{"formula": "unsupported 6-cation-layer (001) slab cleaved from ferroelectric o-ZrO2 (Pca21)", "case": "polar axis c, in-plane lattice relaxed, with areas as cut, bare, faces named by its polarization as cut", "xc": "r2SCAN+rVV10", "remark": "not checked against measurements; the film left that phase as it relaxed, and what it became depends on the search", "energy released on relaxing the in-plane lattice parameters [meV per cation]": 136.5}